Computed values

crystal  symmetry  system  functional  work function φ [eV]
VScGe₄  F222  (110) surface plane, thickness t = 8.8 Å  DFT-PBE  4.05